DFT results

crystal; space group; case; method; bulk modulus [GPa]
GdMo2BeB5; P63/mmc, hexagonal; -; DFT-r2SCAN; 236
Au3In; Pmmn, orthorhombic; NSP calculation; DFT-PBE; 111
RaBaPb; Pm, monoclinic; -; r2SCAN+rVV10; 20
ZrBeB; P63/mmc, hexagonal; -; DFT-r2SCAN; 177
VRe3; Pm-3n, cubic; -; DFT-r2SCAN; 337
RhIrZn2; R-3m, rhombohedral; -; DFT-r2SCAN; 212
VOF; P21/c; -; DFT-PBE; 143
GaZrS2; P63/mmc; -; DFT-r2SCAN; 49